Computed values

Formula & Space group & System & Theory & Remark & Result \\
\hline
BAs & F-43m, No. 216 & uniaxial deformation normal to the (110) planes, Poisson effect suppressed & RPBE & - & Cauchy stress at 1.2% tensile strain 3.45 GPa; Cauchy stress at 3% tensile strain 8.09 GPa; Cauchy stress at 6% tensile strain 14.7 GPa; Cauchy stress at 9% tensile strain 19.8 GPa; Cauchy stress at 12% tensile strain 23.7 GPa; Cauchy stress at 15% tensile strain 26.5 GPa \\
entrance-channel complex of the gas-phase IrF6 + Ga(CH3)3 → Ir(CH3)F5 + Ga(CH3)2F exchange reaction & - & spin multiplicity 4 & PW6B95-D3(BJ)//ωB97X-D3(BJ) & not checked against measurements; strong spin-orbit coupling is left out & relative enthalpy ΔH at 298 K (isolated reactants taken as zero) -165.3 kJ mol⁻¹ \\
zinc-blende Si0.5Ge0.5 & F-43m, No. 216 & substitutional Fe on the Si site (FeSi), an ordered alloy, charge -1, spin 5/2, about Td symmetry, nucleus: Si with 4 Ge at 2.39 to 2.40 Å, 7.85 Å from the atom with the most spin, mean of 12 alike & PBEsol on HSE06 geometries & the ground state is unsure & spin density integrated over the atom's Voronoi cell 0.011 electrons \\
InAl3P4 & P-43m & C on P's site, an ordered alloy & r2SCAN & - & net atomic charge of C from Bader analysis, defect charge state -1 -2.55 e \\
F-bearing amorphous Al2O3, rearranged & - & recoil ejection of AlF from the surface, one trajectory at a recoil energy of 20.1 eV, collective outward-normal kick to AlF including bridging ligands, 3 Al-O and 1 F-Al surface bonds, Al 2.74 Å below the highest atom, 1.11 nm² cell, 0 K & r2SCAN molecular dynamics & a learned potential made the glass & potential energy gain after 57.46 fs 11.56 eV; potential energy gain after 72.03 fs 13.43 eV; potential energy gain after 97.56 fs 13.18 eV; potential energy gain after 132.38 fs 12.63 eV \\
the gas-phase ion-pair formation e⁻ + LaCl2(OSiMe3) → LaCl2⁺ + OSiMe3⁻ + e⁻ & - & - & CCSD(T)//ωB97X-D3(BJ) & not checked against measurements & thermochemical threshold at 0 K 8.76 eV \\
monoclinic HfO2 & - & complex formed by substitutional W on the Hf site and substitutional Sc on the Hf site (WHf–ScHf), charge 0, spin 1/2, about C1 symmetry, nucleus: Hf with 7 O at 2.04 to 2.29 Å, 3.39 Å from the atom with the most spin & PBEsol on HSE06 geometries & - & spin density integrated over the atom's Voronoi cell 0.013 electrons \\
bare Mo(110) & - & one impact of a neutral 35 eV Ar atom, incident along the normal, aimed at a point 0.1 Å from the middle of the widest gap between the top atoms, on a line that passes 1.56 Å from Mo at the top and 1.72 Å from Mo at the top, slab at 0 K, depths below the host's highest atom, negative above it & r2SCAN molecular dynamics & one trajectory, not a mean & projectile depth after 34.9 fs -0.07 Å; projectile depth after 47.7 fs 0.62 Å; projectile depth after 71 fs 0.16 Å; projectile depth after 103.4 fs -1.14 Å; projectile depth after 132.3 fs -2.44 Å; projectile depth after 160.6 fs -3.74 Å \\
2H-MoTe2 (P63/mmc) substitutionally doped with phosphorus to 2.6×10²⁰ cm⁻³ (1% of the tellurium sites) & - & non-SOC calculation, bulk layered phase, ordered array of charge-neutral dopants, undoped lattice constants from r2SCAN+rVV10 & TASK on r2SCAN+rVV10 geometries & not checked against measurements & energy of the K conduction valley above the CBM, undoped host 0.026 eV; doping-induced change in the separation of the K conduction valley from the CB minimum -0.020 eV; E_VBM − Ev(K) in the undoped host 0.038 eV \\
gas-phase protolysis MoO2(acac)2 + H2O2 → MoO2(acac)(OOH) + Hacac & - & Hacac: acetylacetone (enol), acac: acetylacetonate & ωB97X-D3(BJ) & - & new Mo–O bond length in the first product 1.94 Å; first-product Mayer bond order for the newly created Mo–O bond 1.07; Mo Hirshfeld charge (first product) 0.93 e; H-O bond length in the second product (bond formed by the reaction) 1.01 Å; Mayer bond order of the second product's new hydrogen–oxygen bond 0.86 \\
TaN & P-62m, No. 189 & Li diffusing by the vacancy mechanism, replacing tantalum, with a tantalum-site vacancy as its partner & PBEsol on r2SCAN geometries & not checked against measurements; may not be converged with the cell's size; a structure wasn't relaxed in its final electronic state & Eb(solute–vacancy), with Eb > 0 for attraction -0.52 eV \\
OH/H-terminated Si(100)-(2×1) (one of each per dimer, all OH on the same side of the dimer row) & - & C atom (in C7H6O; bonded to H and 2 C; one of 5 alike) of reacted benzaldehyde (inserted into a surface Si-Si bond), coverage 0.85 × 10¹⁴ cm⁻² & r2SCAN ΔSCF on r2SCAN+rVV10 geometries & not checked against measurements; the surface is metastable, as it has a lower form; other products may be lower & core-level C 1s binding-energy shift (relative to C bonded to H and 2 C in gaseous benzaldehyde, a mean over 5 such atoms) -1.74 eV; initial-state part of the C 1s shift (relative to C bonded to H and 2 C in gaseous benzaldehyde, a mean over 5 such atoms) -0.57 eV; final-state (screening) part of the C 1s shift (relative to C bonded to H and 2 C in gaseous benzaldehyde, a mean over 5 such atoms) -1.17 eV \\
C & Fd-3m & Be on C's site, charge -2, atom: C with 3 C at 1.51 Å and 1 Be at 1.64 Å, 1.6 Å from the defect & HSE06 ΔSCF on r2SCAN geometries & such values missed their lab check; one k-point can split like atoms by about 0.3 eV & C 1s BE shift vs. pristine crystal -4.31 eV \\
amorphous hydrogenated silicon carbide (a-SiC:H) containing 42 at.% hydrogen (Si40C44H60 model) & - & reaction Si-H + CH3OH → Si-OCH3 + H2 of one molecule with one Si-H bond, at one 1.5 Å bond picked for a low transition state and for a low product, with the attacked Si bonded to 1 H and 3 C, and the leaving H to 1 Si, in the product & r2SCAN+rVV10 & the glass is a bond-switching model & net Bader charge of the silicon atom under attack 2.88 e; net atomic charge of the molecule's O from Bader analysis -1.38 e \\
dissociation of adsorbed Ir(CH2CHCH2)3 into adsorbed Ir(CH2CHCH2)2(CH2CHCH) and H on CH2CHCH2-precovered Ir(211) (2.2 CH2CHCH2 per nm²) & - & periodic surface cell of 1.82 square nanometres & RPBE//rev-vdW-DF2 & - & energy of the activated complex relative to the reactant in the gas phase 1.34 eV; TS energy shift, covered minus clean surface, gas-referenced 4.04 eV \\
C-type Dy2O3 & - & Ag interstitial defect (Ag_i) & HSE06 & the guest may have taken a host atom's site; this charge state isn't settled & shortest Ag–O bond length, q = -2 2.41 Å \\
CH2OH on Ru(10-15) with 8.9 preadsorbed O atoms per nm² & - & periodic surface cell of 1.35 square nanometres & r2SCAN+rVV10//rev-vdW-DF2 & the same calculation in rev-vdW-DF2 missed its lab check on clean surfaces; the search may have missed a lower arrangement of the layer & E_form (ref. CH4(g), H2O(g), H2(g)) 0.75 eV; change in adsorbate binding energy from the clean surface (positive = weakened, negative = strengthened) 0.43 eV \\
amorphous ternary oxide containing indium and zinc in a mole ratio of 1 to 3 & - & O atom (bonded to 2 In and 2 Zn; 3.50 Å from the defect) at interstitial H (charge -1; as a hydroxyl; nearest metals In at 2.5 Å, Zn at 2.5 Å, Zn at 2.6 Å, Zn at 2.6 Å and Zn at 2.7 Å) & LAK on r2SCAN geometries & such values missed their lab check; a learned potential made the glass; it may ionize in a larger cell; metals trap two of the electrons, and in HSE06 such forms are almost never as stable as charge +1; includes a lasting rearrangement of the glass & ¹⁷O quadrupole coupling C_Q (eQV_zz/h) -0.83 MHz \\
α-cristobalite SiO2(101) slab with 4.9 single Si–OH groups per square nanometer of surface & - & reaction Y-O-H* + Ti(OMe)4 → Y-O-Ti(OMe)3* + MeOH (next cycle's ligand exchange; following O-H* + YCp3 → O-Y(C5H5)2* + CpH and then O-Y(C5H5)2* + H2O → O-Y(C5H5)(OH)* + CpH and then O-Y(C5H5)(OH)* + H2O → O-Y(OH)2* + CpH; the grafted Y is bonded to three O and one OH of the surface), computational cell spanning 1.63 nm^2 & r2SCAN+rVV10 & a surface group had already gained or lost an atom, unlike in the equation; the reference surface relaxed to a lower form; the starting fragment isn't quite the equation's & length of the new titanium–oxygen bond in the reaction product 1.74 Å \\
reaction CoCp2(g) + 2 Si2Cl6(g) + H2(g) → CoSi(s) + 3 SiCl4(g) + 2 CpH(g) & - & - & ωB97M(2) with measured sublimation enthalpies and rev-vdW-DF2's formation energy of the solid & the same calculation in ωB97M-V missed its lab check & enthalpy of reaction at 298 K -0.70 eV \\
oxygen-vacancy–fluorine complex near the interface of an amorphous ZrO2 film on amorphous Al2O3 & - & depth in a-Al2O3 = 0.1 Å, relative to interface 1 & HSE06 & one site in one model; not checked against measurements & dissociation energy for release of a free F atom, defect charge q = +1 in both initial and final states 7.04 eV; dissociation energy for release of a free F atom, defect charge q = 0 in both initial and final states 5.89 eV; dissociation energy for release of a free F atom, defect charge q = -1 in both initial and final states 5.41 eV; binding energy Eb referenced to an isolated F atom, positive for a bound state, for the Fermi level at the conduction band minimum of amorphous ZrO2 5.49 eV \\
(001) silicon with Hf0.5Zr0.5O2 over an interlayer of SiO2 & - & O atom (bonded to 2 Si at 1.64 Å with an angle of 149°; 1.6 Å from the defect's centre; at the Si/SiO2 interface at the channel's lower face) at a Si dangling bond (backed by two Si and one O) (charge 0; spin moment 1 μB; 0.5 Å into the Si from the Si/SiO2 interface at the channel's lower face) in a stack & HSE06 ΔSCF & atoms' shifts narrowly missed their lab check; one small model of the interface; the mean of any spin-split line & O 1s core-level shift relative to the same atom in the defect-free structure -0.08 eV \\
product complex of the gas-phase ligand exchange Ir(hfac)(CO)2 + BH3 → IrH(CO)2 + BH2OC(CF3)(CHC(CF3)(O)) & - & singlet; hfac: hexafluoroacetylacetonate & ωB97M-V//ωB97X-D3(BJ) & not checked against measurements & relative enthalpy ΔH at 298 K (isolated reactants taken as zero) -96.0 kJ mol⁻¹ \\
a-In–Ga–Zn–O with cation ratio In:Ga:Zn = 2:3:1 & - & In atom (neighbours O at 2.13, 2.14, 2.15, 2.19, 2.25 and 2.41 Å; nearest metal Ga at 3.15 Å; 2.79 Å from the defect) at interstitial H (charge +1; as a hydroxyl; nearest metals Ga at 2.5 Å, In at 2.6 Å, Zn at 2.7 Å, In at 2.8 Å and Ga at 2.8 Å) & r2SCAN & not checked against measurements; a learned potential made the glass; without the cell's charged background, about 0.2 eV higher per unit of positive charge; with the core hole its sign may differ & In 1s binding energy shift without final-state effects, relative to the In average in the defect-free film 0.15 eV; ΔEB(In 1s, initial state) with respect to the same site in the defect-free cell 0.46 eV \\
a regular Si-Si bond with added F near the interface of SiO2 on Si0.5Ge0.5(001) strained to Si & - & 1.6 Å into the Si0.5Ge0.5 from interface 1 & r2SCAN & one site in one model; its depth differs with its charge; not checked against measurements & Eb vs. free F atom (EF = Ev + Eg/2 in Si0.5Ge0.5, > 0 if bound) 4.00 eV; binding energy relative to an isolated F atom with the Fermi level at the conduction band minimum of Si0.5Ge0.5 (positive = bound) 4.21 eV \\
6-cation-layer unsupported (101) slab of anatase TiO2 (space group I41/amd) & - & 2×1 surface cell, unpassivated surfaces, 2 Sm_Ti and 1 V_O per 39 Å² supercell, dopants in the first (outermost) cation layer & one-shot HSE06 on r2SCAN+rVV10 orbitals and geometries & not checked against measurements; one-shot gaps come out too wide in this compound; the k-mesh can miss a band edge; 4f levels left out & electron affinity Eea of the film face nearer the dopant atoms 2.66 eV; electron affinity Eea of the film face away from the dopants 4.21 eV; calculated energy gap (counting any surface states) 4.18 eV \\
O vacancy with 2 N in place of 2 O beside it near the interface of amorphous HfO2 on monolayer MoS2 & - & depth in a-HfO2 = 1.1 Å, relative to interface 1 & HSE06+D3(BJ) & one site in one model; involves a charge at which two N have bonded as N2 or its anion; the defect moves or rebonds away from this site & total spin magnetic moment (q = +6) 0.00 μ_B \\
bilayer of a-Al2O3 on top of a-SiO2 & - & Si atom (bonded to 4 O at 1.56 to 1.77 Å; 2.6 Å from the defect's centre; 3.9 Å into the amorphous SiO2 from the interface) at an O vacancy (charge +2; 4.8 Å into the amorphous SiO2 from the interface) in a stack & HSE06 & one small model of the interface; atoms move off their sites & IAO atomic charge of silicon in the electronic ground state 1.86 e \\
amorphous In-Ga-Zn oxide (In:Ga:Zn = 1:4:1) & - & Zn atom (bonded to 4 O; 3.61 Å from the defect) at interstitial H (charge +1; as a hydroxyl; nearest metals Ga at 2.3 Å, In at 2.8 Å, Ga at 3.0 Å, Zn at 3.1 Å and Ga at 3.2 Å) & r2SCAN & such values missed their lab check; a learned potential made the glass; includes a lasting rearrangement of the glass; the sign means little, as η is near 1 & ⁶⁷Zn C_Q -14.7 MHz; electric field gradient asymmetry parameter 0.99 \\
GaP (space group F-43m) doped with 3.9×10²⁰ cm⁻³ Mg occupying 1.56% of the Ga sublattice & - & periodically doped with neutral impurities, r2SCAN cell parameters from before doping, excluding SOC & TASK on r2SCAN geometries & not checked against measurements & energy of the L valley above the CBM (undoped) 0.232 eV; doping-induced shift of the L valley relative to the conduction band edge -0.002 eV; Ec(Γ) − E_CBM in the undoped host 0.797 eV; change with doping in the energy of the zone-centre valley relative to the conduction band edge -0.025 eV \\
Hf0.5Zr0.5O2 in the polar orthorhombic (Pca2₁) phase with anion-site N (3.12%) and compensating vacancies on 1.56% of the O sites & - & (111) layer biaxially strained by -2%, one Hf16Zr16O61N2 quasirandom cell, no configurational averaging & HSE06 on r2SCAN+rVV10 geometries & not checked against measurements & calculated energy gap (counting any defect levels) 4.69 eV \\
reaction Ru(dmbd)(CO)3* → Ru(dmbd)(CO)2* + CO* on Al-terminated RuAl(100) precovered with 14.9 Al per nm² & - & 1.61 nm² cell, dmbd: 2,3-dimethylbutadiene & RPBE//rev-vdW-DF2 & the saddle has no imaginary mode on a rigid slab; the surface itself rearranges; the layer is metastable; the saddle is mainly another motion than the bond's breaking & energy of the activated complex relative to the reactant in the gas phase 1.33 eV; TS energy shift, covered minus clean surface, gas-referenced 0.23 eV \\